Compound & Symmetry & Method & Electron density of states mass [m_e] & Effective density of conduction states at 300 K [per cm³] & Distance to the next conduction band [eV] & Hole mass [m_e] & Hole density of states mass [m_e] & Effective density of valence states at 300 K [per cm³] \\
\hline
Tl3Sr2PaTe6 & C2/m & r²SCAN+rVV10 & 19 & 2e+21 & 0.07 & 0.55 & 0.54 & 1e+19 \\